Calculated properties

Compound	Space group	Method	Remark	Formation energy [eV per atom]
MnIrAl2	P4/mmm	rVV10	doubtful: it includes the strain energy of another functional's geometry	-0.6
V3TaNb2C6	P-6	DFT-PBEsol	-	0.0
InNi2O6Sb	R3	DFT-PBEsol	not the ground state	-1.2
ordered W0.75Mo0.25Se1.25Te0.75	P3m1	r²SCAN+rVV10	doubtful: it includes the strain energy of another functional's geometry	-0.4
Li3PtSn4	P2/m	DFT-PBEsol	-	-0.3
tin antimonide (SnSb)	P-6m2	PET-OMAD-S (machine-learned potential)	-	0.1
ordered AlAs0.5Sb0.5	R3m	r²SCAN+rVV10	-	-0.4
O4TiV	I-4m2	DFT (LDA)	doubtful: it includes the strain energy of another functional's geometry	-3.0
ordered Ta0.5Nb0.5C	P-6	RPBE	doubtful: it includes the strain energy of another functional's geometry	-0.1
C2NTaZr2	P3m1	DFT (LDA)	doubtful: it includes the strain energy of another functional's geometry	-1.2
Li2TiMoO4	P-6m2	DFT-PBEsol	-	-2.3
Co3Rh	Cmmm	PET-OMat-S (machine-learned potential)	-	0.1
CuH2Li	P4/mmm	vdW-DF	-	-0.1
ordered ScIn0.5Ga0.5O3	R3	MACE-MPA-0+D3(BJ) (machine-learned potential)	-	-2.8
H6InKZn	P-6m2	MACE-MPA-0 (machine-learned potential)	-	0.1
BaP2Ru2	I4/mmm	revPBE	-	-1.0
AlGaInSb3	P3m1	DFT-PBEsol	-	-0.1
SnTe2Zn	P4/mmm	DFT-PBEsol	doubtful: it includes the strain energy of another functional's geometry	0.1
HfZrTiN3	P3m1	DFT-r2SCAN	-	-2.0
lithium indate (LiInO2)	P41212	SevenNet-0+D3(BJ) (machine-learned potential)	-	-1.8
AsGa2N	Cm	r²SCAN+rVV10	doubtful: it includes the strain energy of another functional's geometry	-0.3
AsBInN	P3m1	PET-OMat-S (machine-learned potential)	doubtful: it includes the strain energy of another functional's geometry	0.4
Co3IrRu2Ta2	C2/m	DFT-PBE	doubtful: it includes the strain energy of another functional's geometry	-0.2
Mn3Fe3Sn2	P4mm	DFT-PBEsol	-	0.1